Simulation summary

monoclinic ZrTa$_3$Si$_8$ in Cm by DFT-PBEsol → formation energy -0.45 eV/atom